formula  system  functional  remark  result
amorphous SiO2 with 4.1 OH per nm²  bis(N,N'-diisopropylacetamidinato)cobalt adsorbed, 1.45 nm² cell  r²SCAN+rVV10  one patch of a glass that a learned potential made; the slab has a lower form  nearest-neighbour distance from the molecule's N to surface H 1.67 Å; largest relative Co–N bond length change (elongation) in the adsorbed molecule 3 %; q_Bader of the adsorbed molecule 0.11 e
m-HfO2(-111) with surface hydroxyls present as bridging OH (2.3 nm⁻²) and terminal OH (2.3 nm⁻²)  reaction [C4H9S]* + MoO2Cl2 → Cl* + [C4H9S]MoO2Cl* at a full inhibitor layer of butanethiol (bound by BuSH + OH* → C4H9S* + H2O; 3.8 per nm²), less one molecule per cell,, 1.31 nm² slab cell, gas phase at 10 Pa  transition-state theory on optB88-vdW//r²SCAN+rVV10  not checked against measurements; from a constrained structure, not a true saddle; with estimated vibrations  Arrhenius activation energy of the reaction from the adsorbed state at 400 °C 0.90 eV; log k (base 10, k in s⁻¹) for the surface reaction from the adsorbed state at 400 °C 6.5; log₁₀ of the forward reaction rate per surface site (s⁻¹) at 400 °C, back reaction ignored 4.2